crystal  space group  system  measured  functional  result
YLa  P-6m2  -  -  LDA  a 3.553 Å; unit cell dimension c 5.727 Å; density ρ 6.043 g cm⁻³; nearest-neighbor distance averaged over all atoms 3.522 Å; smallest interatomic separation 3.522 Å
ZnMgTe₂  P-4m2  Sb_Te center, 6.25% Sb  -  PBEsol  a 4.377 Å; unit cell dimension c 6.390 Å; average distance from the dopant site to its 4 nearest neighbors 2.699 Å; per-atom volume change ΔV/V0 -0.030 %
FeTeS  Pmn21  Bi substituting for Te, 25% Bi  -  PBE  a 3.610 Å; lattice constant b 4.968 Å; unit cell dimension c 5.893 Å; average distance from the dopant site to its 4 nearest neighbors 2.622 Å; per-atom volume change ΔV/V0 1.368 %
zirconium mononitride (ZrN)  P6₃/mmc  -  ZrN (cubic, Fm-3m): density 7.32 g/cm³ (293 K)  LDA  a 3.133 Å; unit cell dimension c 5.388 Å; density ρ 7.628 g cm⁻³; nearest-neighbor distance averaged over all atoms 2.256 Å; smallest interatomic separation 2.256 Å
TiZrN₂  Pmmn  -  -  PBE  a 3.131 Å; lattice constant b 4.454 Å; unit cell dimension c 6.264 Å; density ρ 6.353 g cm⁻³; nearest-neighbor distance averaged over all atoms 2.172 Å; smallest interatomic separation 2.132 Å
In₄Te₂SeS  P3m1  under -3% of biaxial strain in the (0001) plane  -  PBE+D3(BJ)  a 4.024 Å; unit cell dimension c 17.30 Å
Ga4AlAs5  I-4  -  -  PBE  a 9.110 Å; unit cell dimension c 5.761 Å; density ρ 4.727 g cm⁻³; nearest-neighbor distance averaged over all atoms 2.490 Å; smallest interatomic separation 2.483 Å
NbTaC₂  P-6m2  -  -  PBE  a 3.710 Å; unit cell dimension c 4.431 Å; density ρ 9.366 g cm⁻³; nearest-neighbor distance averaged over all atoms 2.142 Å; C–neighbour distance averaged over the 5 closest atoms 2.171 Å
GeCSi₁₀  P1  Mg_Si center (site 7 of 10), 1 in 30  -  r2SCAN  a 3.755 Å; lattice constant b 7.616 Å; unit cell dimension c 8.347 Å; average distance from the dopant site to its 4 nearest neighbors 2.568 Å; per-atom volume change ΔV/V0 1.110 %
HfSSe  C2/m  -  -  r²SCAN+D3(BJ)  a 13.60 Å; lattice constant b 3.685 Å; unit cell dimension c 6.368 Å; density ρ 6.757 g cm⁻³; nearest-neighbor distance averaged over all atoms 2.572 Å; conventional-cell β 116.9 degrees
Nb2WVO8  P2/m  F substituting for O (next to 2 Nb and 1 W), 1 in 16  -  LDA  a 4.805 Å; lattice constant b 2.801 Å; unit cell dimension c 9.615 Å; average distance from the dopant site to its 3 nearest neighbors 2.167 Å; per-atom volume change ΔV/V0 0.142 %
SnSiGe₂  P3m1  Bi_Sn center (next to 4 Ge), 1 in 8  -  PBE  a 4.195 Å; unit cell dimension c 13.74 Å; average distance from the dopant site to its 4 nearest neighbors 2.754 Å; per-atom volume change ΔV/V0 1.040 %
Al₂PtCo  P4/mmm  Ag_Pt center, 1 in 8  -  PBE  a 2.995 Å; unit cell dimension c 5.936 Å; average distance from the dopant site to its 14 nearest neighbors 2.820 Å; per-atom volume change ΔV/V0 0.540 %
Ni₄Fe₃  R-3m  -  -  PBEsol  a 2.470 Å; unit cell dimension c 42.59 Å
Al₃ZnC₃  R3m  -  -  PBEsol  a 3.379 Å; unit cell dimension c 24.75 Å
indium sesquioxide (In₂O₃)  C2/m  -  In2O3 (D5_3, Ia-3): density 7.179 g/cm³  PBEsol  a 13.62 Å; lattice constant b 3.312 Å; unit cell dimension c 8.317 Å; density ρ 7.527 g cm⁻³; nearest-neighbor distance averaged over all atoms 2.136 Å; conventional-cell β 101.6 degrees
TaCu₃S₂Te₂  Cmm2  -  -  PBE  a 8.022 Å; lattice constant b 8.402 Å; unit cell dimension c 5.760 Å; density ρ 5.910 g cm⁻³; nearest-neighbor distance averaged over all atoms 2.417 Å; Cu–neighbour distance averaged over the 6 closest atoms 2.638 Å
WNbSe₄  P-6m2  -  -  r²SCAN+D3(BJ)  a 3.376 Å; unit cell dimension c 12.92 Å
palladium thiophosphate (Pd₃P₂S₈)  P-3m1  Si_P center, 1 in 4  -  r²SCAN+D3(BJ)  a 6.840 Å; unit cell dimension c 7.154 Å; average distance from the dopant site to its 4 nearest neighbors 2.127 Å; per-atom volume change ΔV/V0 -1.837 %
awaruite (FeNi₃)  -  -  a = 3.54 Å (L1_2)  PBE  a 3.543 Å; density ρ 8.659 g cm⁻³; nearest-neighbor distance averaged over all atoms 2.505 Å; smallest interatomic separation 2.505 Å
Bi₂Sb₂SeTe₅  R3m  Pb_Bi center (site 1 of 2), 16.7% Pb  -  PBE+D3(BJ)  a 4.281 Å; unit cell dimension c 59.39 Å; average distance from the dopant site to its 6 nearest neighbors 3.174 Å; per-atom volume change ΔV/V0 -0.390 %
2H-aluminium phosphide  -  As_P center, 1 in 18  -  PBE  a 3.896 Å; unit cell dimension c 6.389 Å; average distance from the dopant site to its 4 nearest neighbors 2.452 Å; per-atom volume change ΔV/V0 0.662 %
ZrS2  P63/mmc  -  ZrS2 (hexagonal, P-3m1): density 3.82 g/cm³ (theoretical density)  PBE+D3(BJ)  a 3.536 Å; unit cell dimension c 11.89 Å; density ρ 4.006 g cm⁻³; nearest-neighbor distance averaged over all atoms 2.572 Å; mean layer spacing 5.945 Å
NiCoSi₂  Pmn2₁  under -1.5% of biaxial strain in the (100) plane (on the ordered crystal's own axes)  -  PBEsol  a 3.224 Å; lattice constant b 5.088 Å; unit cell dimension c 5.634 Å